First-principles data

Calculations on MgCuH3 [#40] with r2SCAN yield a cell volume per atom of 9.6 Å^3/atom.
Calculations on Mg3ZnGa12 [P4/mmm] with r2SCAN yield a cell volume per atom of 17.6 Å^3/atom.
With r2SCAN, we obtain for KNa4Pd3F12 [Im-3] a cell volume per atom of 13.7 Å^3/atom.
With r2SCAN, we obtain for BaSn2O3 [Pnn2] a cell volume per atom of 21.4 Å^3/atom.
With r2SCAN, we obtain for Co3Al [#225] a cell volume per atom of 11.3 Å^3/atom.
Calculations on Na2UZrN4 [#10] with r2SCAN yield a cell volume per atom of 13.9 Å^3/atom.
Calculations on Fr2GeP2 [#72] with r²SCAN+rVV10 yield a cell volume per atom of 35.1 Å^3/atom.
With r2SCAN, we obtain for Rb2KYF6 [Fm-3m] a cell volume per atom of 20.2 Å^3/atom.
With r²SCAN+rVV10, we obtain for 1T'-WTe2 [#11] a cell volume per atom of 26.3 Å^3/atom.
With r2SCAN, we obtain for CaSi(PO4)2 [#147] a cell volume per atom of 10.7 Å^3/atom.
With r²SCAN+U+rVV10, we obtain for RbNiRhBr6 [#149] a cell volume per atom of 31.1 Å^3/atom.
Calculations on LiHgPu2O8 [Cmmm] with r2SCAN yield a cell volume per atom of 13.8 Å^3/atom.
With r2SCAN, we obtain for Ta2Nb [#139] a cell volume per atom of 18.0 Å^3/atom.
With r2SCAN, we obtain for Zr6RuZn [#139] a cell volume per atom of 20.5 Å^3/atom.
With r2SCAN, we obtain for Ti13Nb3 [#38] a cell volume per atom of 17.7 Å^3/atom.
Calculations on La5Co3 [#2] with r2SCAN yield a cell volume per atom of 26.6 Å^3/atom.